surface-hydroxylated (0001) α-Al2O3 (areal density of bridging OH = 15.3 nm⁻²), intact adsorbed TiI4, coverage 0.73 per nm² / r²SCAN on r²SCAN+rVV10 geometries / adsorbate-induced vacuum level shift relative to the adsorbate-free surface 1.92 eV
bare monoclinic ZrO2(-111), intact adsorbed HfCl4, coverage 0.75 per nm² / r²SCAN on r²SCAN+rVV10 geometries (remark: partly dissociated, with a bond stretched by over 18%) / adsorbate-induced vacuum level shift relative to the adsorbate-free surface 0.94 eV
clean (10-10) surface of β-Si3N4, reacted HfCl4 (split into Cl2Hf (on N and Si) and 2 × Cl (on Si)), coverage 0.76 per nm² / r²SCAN on r²SCAN+rVV10 geometries (remark: other products may be lower) / adsorbate-induced vacuum level shift relative to the adsorbate-free surface -0.18 eV
α-cristobalite SiO2(101) surface with 4.9 Si-CH3 groups per nm², reacted CO (turned into C2H3O (with CH3 from the slab, on Si)), coverage 0.61 per nm² / r²SCAN on r²SCAN+rVV10 geometries (remark: other products may be lower) / adsorbate-induced vacuum level shift relative to the adsorbate-free surface 0.14 eV